With PET-OMat-S (machine-learned potential), we obtain for ordered Zn$_{0.5}$Hg$_{0.5}$S (P3m1) (lattice parameters set to CdHgS$_2$ values) a lowest optical phonon frequency at Γ (imaginary shown as negative) of 43.21 cm⁻¹.